binary-encounter-Bethe (BEB) theory on Hartree-Fock orbitals with an ωB97M-V threshold predicts that gaseous InH(OtBu) (name: (tert-butoxo)hydridoindium) (remark: not checked against measurements) has a total electron-impact ionization cross section at 8 eV of 0.0490 Å², a total electron-impact ionization cross section at 10 eV of 0.356 Å², a total electron-impact ionization cross section at 12 eV of 0.789 Å², a total electron-impact ionization cross section at 15 eV of 2.15 Å², a total electron-impact ionization cross section at 20 eV of 5.60 Å² and a total electron-impact ionization cross section at 30 eV of 10.7 Å².

PBE0-D3(BJ)/SMD//B3LYP-D4 gives the aqueous reaction H3PO4 + Sn(OH)2(CH3)(OSn(OH)3) → Sn(OH)3(OP(O)(OH)2) + Sn(OH)3(CH3) (undissociated molecules at 1 mol/L in pure water, no explicit solvent) (remark: checked against only a few measurements) a Gibbs energy of reaction at 25 °C of -11.0 kJ/mol.

transition-state theory on optB88-vdW//r2SCAN+rVV10 gives the reaction O-H* + Ru(EtCp)2 → O-Ru(EtCp)* + EtCpH (Ru(EtCp)2 = bis(ethylcyclopentadienyl)ruthenium) at a full inhibitor layer of (dimethylamino)trimethylsilane (bound by SiMe3(NMe2) + H* → SiC3H9* + C2H7N; 3.0 per nm²), less one molecule per cell, on hydroxylated m-ZrO2(-111) surface (4.5 bridging OH/nm²) (1.33 nm² cell, gas at 10 Pa) (remark: not checked against measurements; with estimated vibrations) a log10 of the net rate per site in s⁻¹, ignoring competing reactions (150 °C) of -23.5, a log10 of the net rate per site in s⁻¹, ignoring competing reactions (250 °C) of -19.3 and a log10 of the net rate per site in s⁻¹, ignoring competing reactions (350 °C) of -16.5.

RPBE ΔSCF on r2SCAN+rVV10 geometries gives a surface Al atom (bonded to 6 Ni and 4 Al, and to O of the adsorbate; 0.1 Å above the adsorbate-free surface's top heavy atom; one of 2 alike) beside intact adsorbed O3 on pristine NiAl (110) facet (coverage 1.08 per nm²) (remark: its lab check passed, but had no case like this; at best metastable, as a reacted form is lower) a core-level Al 2p3/2 binding-energy shift (relative to the substrate's own line) of 0.35 eV.

rev-vdW-DF2 predicts that Zr(CH3)2Cp adsorbed on Si-terminated ZrSi2(021) (axes c < a < b) has a net Bader charge on the adsorbate of 0.03 e, a work function change on adsorption (one adsorbate per 0.92 nm²) of -0.99 eV and a highest harmonic wavenumber of the adsorbate of 3153 cm-1.

optB86b-vdW gives an α-In2Se3/α-In2Se3 bilayer (top layer fourfold side up, bottom layer fourfold side down, stacking AbBcA BaCcB) (at +2% biaxial strain, sites lettered from the bottom, anions in capitals) (remark: not checked against measurements) an electrostatic potential step (vacuum above minus below) of 31.7 mV, an interlayer shear mode of rigid layers of 13.6 cm-1, an interlayer breathing mode of rigid layers of 22.2 cm-1 and a mean electrostatic potential at the upper layer's atoms minus the lower's of 32.3 mV.

CCSD(T)//ωB97X-D3(BJ) predicts that the gas-phase dissociative electron attachment e⁻ + BCl(NMe2) → BCl⁻ + NMe2 (remark: not checked against measurements) has a thermochemical threshold energy at 0 K of 3.70 eV.

ωB97M-V//ωB97X-D3(BJ) predicts that SiCl4 + HCOOH → SiCl3OCHO + HCl (gas-phase protonolysis) has a Eckart tunneling factor at the highest transition state (100 °C) of 1, a Eckart tunneling factor at the highest transition state (200 °C) of 1, a Eckart tunneling factor at the highest transition state (300 °C) of 1 and a Eckart tunneling factor at the highest transition state (400 °C) of 1.

ωB97X-D3(BJ) gives gaseous TiF2Cl⁻ (triplet, anion of: chlorodifluorotitanium) (remark: a ground state's spin is unsure) a Hirshfeld charge on the Ti atom of 0.19 e, a Hirshfeld charge on each F atom of -0.37 e, a Hirshfeld charge on the Cl atom of -0.44 e, a Hirshfeld spin population on the Ti atom of 1.90, a Hirshfeld spin population on each F atom of 0.02 and a Hirshfeld spin population on the Cl atom of 0.07.

PBE0-D3(BJ)//ωB97X-D3(BJ) predicts that the dissociative (e,2e) reaction of gas-phase IrI3 leading to neutral IrI2 and the I⁺ ion (remark: not checked against measurements; includes a large, rough spin-orbit shift; a ground state's spin is unsure) has a thermochemical threshold energy at 0 K of 11.83 eV.

ωB97M-V/SMD//B3LYP-D4 predicts that the aqueous cleavage of the In-O bond of In(OH)2(H2O)-OZn(OH)(H2O)2 (a cluster model of an oxide of In, Ga, Zn or Sn, such as IGZO or ITO) by HF with H3O⁺ (3 further explicit waters, etchant at 1 mol/L, its parts already together, a path on which the metal first binds the new group) (remark: this method missed its lab check; the metal has fewer neighbors than in many solids, so may react far more easily than its film; the metal may hold too few waters; ωB97M-V's barriers on metals are below measured ones; forms with a further bridge, which can be much lower, were left out) has a gas-phase electronic part of the Gibbs energy barrier at 25 °C of 63.4 kJ/mol, a continuum solvation part of the Gibbs energy barrier at 25 °C of -8.3 kJ/mol, a zero-point part of the Gibbs energy barrier at 25 °C of -14.0 kJ/mol, a thermal enthalpy part of the Gibbs energy barrier at 25 °C of -3.7 kJ/mol and an entropic (-TΔS) part of the Gibbs energy barrier at 25 °C of 6.9 kJ/mol.

r2SCAN+rVV10 predicts that O-deficient, Y-doped monoclinic Hf0.5Zr0.5O2 (P21/c), 6.25% of cation sites holding Y and 1.56% of O sites empty for charge neutrality (clamped to the polar phase's (111) plane at +2% biaxial strain, in its own lowest orientation, one quasi-random Hf15Zr15Y2O63 cell) has a volume per cation site of 33.95 Å³ and a mean in-plane stress (positive if tensile) of -2.7 GPa.

hybrid DFT (HSE06) predicts that the N_O-N_O associate in bixbyite In2O3 (in its lowest form at each charge) (remark: not checked against measurements) has a transition level above valence band (+2/+1) of 2.51 eV, a pressure coefficient of the transition level's height above the valence band (+2/+1) of -23 meV/GPa and a pressure coefficient of the transition level's depth below the conduction band (+2/+1) of 60 meV/GPa.

DFT (r2SCAN) predicts that an O atom (bonded to 2 In, 1 Ga and 1 Zn; 3.12 Å from the defect) at an O vacancy holding one H (charge -1; as H on metal; the missing O was bonded to 1 In, 1 Ga and 1 Zn; nearest metals In at 1.7 Å, Ga at 1.8 Å, Zn at 2.1 Å, Zn at 2.8 Å and Ga at 3.1 Å) in amorphous InGaZnO4 (cooled at 3 K/ps) (remark: such values missed their lab check; a learned potential made the glass; metals trap two of the electrons, and in HSE06 such forms are almost never as stable as charge +1) has a quadrupole coupling C_Q of ¹⁷O of -2.26 MHz and a field-gradient asymmetry η of 0.43.

hybrid DFT (HSE06) predicts that tetragonal (P42/nmc) ZrO2:Ba with Ba at a cation-site fraction of 6.25% and compensating V_O at an O-site fraction of 3.12% (stress-free, one quasi-random Zr30Ba2O62 cell) (remark: not checked against measurements; the tetragonal cell is distorted, and is tetragonal only on average) has a calculated band gap (counting any defect levels) of 5.37 eV.

LAK on r2SCAN geometries gives an O atom (neighbours Ga at 1.85 Å (which has 4 O), Ga at 1.89 Å (3 O), Ga at 2.02 Å (5 O); 3.1 Å from the defect) at an O vacancy (charge +1; the missing O was bonded to 3 Ga; nearest metals Ga at 1.9 Å, Ga at 2.0 Å, Ga at 2.2 Å, Ga at 3.1 Å and Ga at 3.3 Å) in amorphous-phase Ga2O3 (remark: not checked against measurements; a learned potential made the glass; this form is never the stable one in HSE06) an isotropic ¹⁷O hyperfine coupling of -59.2 MHz, a principal ¹⁷O hyperfine value (smallest in size) of -49.7 MHz, a principal ¹⁷O hyperfine value (middle in size) of -50.0 MHz and a principal ¹⁷O hyperfine value (largest in size) of -77.8 MHz.

transition-state theory on optB88-vdW//r2SCAN+rVV10 gives the reaction O-H* + Hf(NMe2)4 → O-Hf(NMe2)3* + HNMe2 (Hf(NMe2)4 = tetrakis(dimethylamido)hafnium) at a full inhibitor layer of butanoic acid (bound by nPrCOOH + OH* → C4H7O2* + H2O; 3.4 per nm²), less one molecule per cell, on amorphous SiO2 surface bearing 4.1 OH groups per nm² (1.45 nm² cell, gas at 10 Pa) (remark: not checked against measurements; from a constrained structure, not a true saddle; one patch of a glass that a learned potential made; the slab has a lower form; the true top may be higher; with estimated vibrations) a log10 of the rate constant of the reaction from the adsorbed state in s⁻¹ (250 °C) of 11.5.

PBE0-D3(BJ)//ωB97X-D3(BJ) gives gaseous VO(OH) (name: hydroxooxovanadium) (remark: not checked against measurements) a vertical ionization energy of 8.77 eV, an adiabatic ionization energy of 8.12 eV, a vertical electron affinity of 1.20 eV, an adiabatic electron affinity of 1.35 eV and an anion vertical detachment energy of 1.45 eV.

scalar-relativistic r2SCAN predicts that an isolated pair of neutral Cu and Cd atoms (lowest electronic state found, relative to the separate atoms) (remark: not checked against measurements) has an interaction energy (1.3 Å apart) of 39.83 eV, an interaction energy (1.4 Å apart) of 25.02 eV, an interaction energy (1.5 Å apart) of 15.58 eV, an interaction energy (1.6 Å apart) of 9.525 eV, an interaction energy (1.8 Å apart) of 3.106 eV and an interaction energy (2 Å apart) of 0.483 eV.

ωB97M(2)//PBE0-D3(BJ) predicts that the gas-phase reaction [In(OMe)3]2 → 2 In(OMe)3 (remark: not checked against measurements) has a dissociation enthalpy at 298 K of 228.4 kJ/mol.

r2SCAN-D4/SMD//B3LYP-D4 gives HF attack on a WO2(OH)-OWO2OH cluster representing WO3 with W–O bond rupture in aqueous medium (3 further explicit waters, etchant at 1 mol/L, a path on which the metal first binds the new group) (remark: this method missed its lab check; the change with temperature is unreliable; the metal has fewer neighbors than in many solids, so may react far more easily than its film; the metal may hold too few waters; ωB97M-V's barriers on metals are below measured ones; forms with a further bridge, which can be much lower, were left out) a log10 of the Eyring rate per bond in s⁻¹ (80 °C, 1 mol/L of etchant) of 6.9.

B2GP-PLYP-D3(BJ)//ωB97X-D3(BJ) predicts that the gas-phase dissociative electron attachment e⁻ + Ir(MeCp)(cod) → Ir(MeCp)⁻ + cod (cod: 1,5-cyclooctadiene) (remark: not checked against measurements) has a thermochemical threshold energy at 0 K of 4.60 eV.

ωB97M-V//ωB97X-D3(BJ) gives the gas-phase dissociative electron attachment e⁻ + GeFCl3 → GeFCl2 + Cl⁻ (remark: not checked against measurements) a thermochemical threshold energy at 0 K of 0.25 eV.

DFT (r2SCAN) gives brittle cleavage along a (111) sheet of Bi solutes occupying Si lattice sites in cubic Si (Fd-3m, cubic) (1.95 Bi per nm² or 1 per 4 primitive cells of the plane, neutral cell, cut between atomic planes 2.36 Å apart) a traction (at a rigid opening of 2.2 Å) of 2.16 GPa.

r2SCAN+rVV10 gives XeF2 adsorbed at the bare TiN(111) surface terminated by Ti atoms (coverage 1.08 per nm², reacted: split into Xe (on Ti) and 2 × F (on Ti), 2 Xe-F bonds opened) (remark: this method missed its lab check; the slab's magnetism is unchecked; the slab's magnetism is probably much exaggerated) a reactive adsorption energy from the gas (negative if exothermic) of -10.04 eV.

ωB97M-V//r2SCAN+rVV10 with a CCSD(T) cluster correction gives the reaction Ge-H* + SiHCl3 → Ge-Cl* + SiH2Cl2 on hydrogen-passivated Si0.5Ge0.5(100)-(2×1) surface with a single H on every dimer atom (1.22 nm² cell) (remark: not checked against measurements; one random arrangement of the alloy) a reaction energy (from the separated reactants to the adsorbed products) of -0.10 eV, a reaction energy (from the separated reactants to the separated products) of 0.19 eV and a desorption energy of the gaseous product of 0.29 eV.

HISS predicts that O vacancy in the vicinity of the a-InGaZn4O7/a-Al2O3 interface (2.6 Å into the amorphous InGaZn4O7 from interface 2, total charge +1, reaction: H in the O vacancy → the vacancy + H on a nearby anion) (remark: one path at one site in one model; the products have a lower arrangement; not checked against measurements) has a reverse barrier of 0.40 eV and a reaction energy (final less initial state) of 1.21 eV.

RPBE predicts that the Ge_Si defect in orthorhombic Si2 Ti1 (Cmcm, orthorhombic) (the 4c Si site whose nearest neighbor is Si at 2.38 Å) (remark: not checked against measurements) has a formation energy relative to that of Ge's most stable site (extreme Ti-rich limit, where a native defect costs no energy) of 0.00 eV, a formation energy relative to that of Ge's most stable site (extreme Si-rich limit, where a native defect costs no energy) of 0.00 eV and a formation energy relative to that of Ge's most stable site (chemical potentials midway between their two extremes) of 0.00 eV.

PBE0-D3(BJ)//ωB97X-D3(BJ) predicts that the gas-phase dissociation MoCpH(CO)3 → MoH(CO)3 + Cp (remark: not checked against measurements) has a bond dissociation energy at 0 K of 4.94 eV.

ωB97M-V//PBE0-D3(BJ) gives the gas-phase reaction CH3C(CH2)OH → CH3CCH + H2O (remark: not checked against measurements) a reaction enthalpy at 298 K of 123.0 kJ/mol.

B3LYP-D4/C-PCM gives the second intermediate in the aqueous cleavage of the Si-Si bond of Si(SiH3)(OH)2-SiH3 (a cluster model of silicon) by water (helped by ethylenediamine) (3 further explicit waters, etchant at 1 mol/L, associative path; at this point: with the bond broken and a new group on the center) a Si-Si distance (bond to the leaving group) of 4.134 Å.

r2SCAN ΔSCF on r2SCAN+rVV10 geometries predicts that a surface Si atom (bonded to 4 Ni and Si, and to F and Mo of the adsorbate; 0.1 Å above the adsorbate-free surface's top heavy atom) beside reacted MoF6 (split into F4Mo (on Ni and Si) and 2 × F (on Si)) on bare (010) surface of NiSi (space group Pnma, b < a and b < c) (coverage 0.89 per nm²) (remark: its lab check passed, but had no case like this; the thin slab distorts; the surface is metastable, as it has a lower form; other products may be lower) has a core-level Si 2p3/2 binding energy (from the Fermi level, calibrated to one measured line) of 99.95 eV, a core-level Si 2p3/2 binding-energy shift (relative to the substrate's own line) of 0.38 eV, an initial-state part of the Si 2p3/2 shift (relative to the substrate's own line) of 0.19 eV and a final-state (screening) part of the Si 2p3/2 shift (relative to the substrate's own line) of 0.19 eV.